Calculated properties

We ran r2SCAN meta-GGA on an O atom (bonded to 2 In and 1 Ga at 1.91 to 2.19 Å) in amorphous In-Ga-O with In:Ga = 3:1 (non-defective cell, melt-quench realization 1) (remark: such values missed their lab check; a learned potential made the glass; the sign means little, as η is near 1) and found that its ¹⁷O quadrupole coupling C_Q (eQV_zz/h) is -3.94 MHz and its electric field gradient asymmetry parameter is 0.90.

We ran HSE06 on r2SCAN geometries on an O atom (bonded to 2 Ga and 2 Zn; 2.07 Å from the defect) at interstitial H (charge +1; as a hydroxyl; nearest metals Zn at 2.4 Å, Zn at 2.5 Å, Ga at 2.6 Å, Zn at 2.7 Å and In at 2.7 Å) in amorphous mixed oxide of indium, gallium and zinc in the atomic proportions 1:3:2 (remark: such values missed their lab check; a learned potential made the glass) and found that its ¹⁷O quadrupole coupling C_Q (eQV_zz/h) is 3.17 MHz.

We ran r2SCAN meta-GGA on an O atom (bonded to 1 In and 3 Zn; 3.72 Å from the defect) at an O vacancy (charge +2; the missing O was bonded to 3 In and 1 Zn; nearest metals In at 2.3 Å, Zn at 2.5 Å, In at 2.7 Å, In at 3.2 Å and In at 3.3 Å) in amorphous In-Zn-O with In:Zn = 1:2 (remark: such values missed their lab check; a learned potential made the glass; the sign means little, as η is near 1) and found that its ¹⁷O quadrupole coupling C_Q (eQV_zz/h) is 2.32 MHz and its electric field gradient asymmetry parameter is 0.94.

When an O atom (bonded to 3 Ga; to 2 Ga and 1 Zn without the defect; 2.82 Å from the defect) at interstitial H (charge +1; as a hydroxyl; nearest metals Ga at 2.3 Å, In at 2.4 Å, Ga at 2.5 Å, Ga at 2.8 Å and In at 3.0 Å) in amorphous mixed oxide of indium, gallium and zinc in the atomic proportions 2:1:1 is calculated with HSE06 on r2SCAN geometries (remark: such values missed their lab check; a learned potential made the glass), the ¹⁷O quadrupole coupling C_Q (eQV_zz/h) is 5.08 MHz.

We ran LAK on r2SCAN geometries on an O atom (bonded to 3 Ga; 2.20 Å from the defect) at interstitial H (charge +1; as a hydroxyl; nearest metals Ga at 2.5 Å, Ga at 2.6 Å, Ga at 2.6 Å, Ga at 3.2 Å and Ga at 3.3 Å) in Ga2O3 in the amorphous phase (remark: such values missed their lab check; a learned potential made the glass) and found that its ¹⁷O quadrupole coupling C_Q (eQV_zz/h) is 4.36 MHz.

We ran HSE06 on r2SCAN geometries on an O atom (bonded to 1 In and 3 Zn; 3.52 Å from the defect) at interstitial H (charge +1; as a hydroxyl; nearest metals Zn at 2.2 Å, Ga at 2.3 Å, In at 2.4 Å, In at 2.6 Å and Zn at 2.7 Å) in InGaZnO4 in the amorphous phase (remark: such values missed their lab check; a learned potential made the glass) and found that its ¹⁷O quadrupole coupling C_Q (eQV_zz/h) is 1.92 MHz.

We ran HSE06 on r2SCAN geometries on an O atom (bonded to 2 Ga and 1 Zn; 3.53 Å from the defect) at an O vacancy holding one H (charge -1; as H on metal; the missing O was bonded to 1 In, 1 Ga and 1 Zn; nearest metals Ga at 1.7 Å, In at 2.1 Å, Zn at 2.5 Å, Ga at 2.9 Å and Ga at 3.1 Å) in amorphous mixed oxide of indium, gallium and zinc in the atomic proportions 1:2:1 (remark: such values missed their lab check; a learned potential made the glass; it may ionize in a larger cell; metals trap two of the electrons, and in HSE06 such forms are almost never as stable as charge +1) and found that its ¹⁷O quadrupole coupling C_Q (eQV_zz/h) is 5.28 MHz.

We ran LAK on r2SCAN geometries on an O atom (bonded to 2 In and 1 Ga; 2.94 Å from the defect) at an O vacancy (charge +2; the missing O was bonded to 2 In and 1 Zn; nearest metals In at 2.1 Å, Zn at 2.2 Å, In at 2.6 Å, In at 3.3 Å and In at 3.4 Å) in amorphous mixed oxide of indium, gallium and zinc in the atomic proportions 10:1:1 (remark: such values missed their lab check; a learned potential made the glass) and found that its ¹⁷O quadrupole coupling C_Q (eQV_zz/h) is 4.23 MHz.